(101) surface of α-cristobalite SiO2 with 4.9 Q³ silanols per nm², reaction O-Ta(NMe2)4* → O-Ta(NMe2)2(NMeCH2)* + HNMe2 (hydrogen transfer between ligands; following O-H* + Ta(NMe2)5 → O-Ta(NMe2)4* + HNMe2; the grafted Ta is bonded to one O of the surface), 1.63 nm² cell by r2SCAN+rVV10 => H-N distance at the transition state (a bond that the reaction forms) 1.35 Å, Ta-C distance at the transition state (a bond that the reaction forms) 2.41 Å, C-H distance at the transition state (a bond that the reaction breaks) 1.44 Å, Ta-N distance at the transition state (a bond that the reaction breaks) 2.24 Å, lower bound on the transition state's imaginary frequency 1433 cm-1
hydroxylated m-HfO2(001) (7.6 bridging OH nm⁻²), reaction O-H* + (O)2Zr(NMe2)2* → (O)3Zr(NMe2)* + HNMe2 (later ligand exchange; following O-H* + Zr(NMe2)4 → O-Zr(NMe2)3* + HNMe2 and then O-H* + O-Zr(NMe2)3* → (O)2Zr(NMe2)2* + HNMe2; the grafted Zr is bonded to three O of the surface), 1.06 nm² cell by r2SCAN+rVV10 => H-N distance at the transition state (a bond that the reaction forms) 1.53 Å, Zr-O distance at the transition state (a bond that the reaction forms) 2.14 Å, O-H distance at the transition state (a bond that the reaction breaks) 1.09 Å, Hf-N distance at the transition state (a bond that the reaction breaks) 4.47 Å, Zr-N distance at the transition state (a bond that the reaction breaks) 2.23 Å, lower bound on the transition state's imaginary frequency 386 cm-1